Simulation summary

Boltzmann equation in PET-MAD (on a structure that the potential relaxed and DFT didn't) gives PtGeTe [P2₁3] (temperature: 300) a directionally averaged lattice contribution to the thermal conductivity at room temperature (MLFF + BTE) of 16.10 W m-1 K-1, a largest eigenvalue of the κl tensor at room temperature (MLIP + BTE) of 16.10 W m-1 K-1, a MLIP-BTE phonon thermal conductivity at room temperature, minimised over all directions of 16.1 W m-1 K-1, a κL,max/κL,min at room temperature (MLIP, BTE) of 1.00, an orientation-averaged phonon thermal conductivity at room temperature excluding phonon-isotope scattering (BTE with MLIP force constants) of 16.50 W m-1 K-1 and a mean relative phonon linewidth at room temperature (BTE, machine-learning potential) of 0.3 %.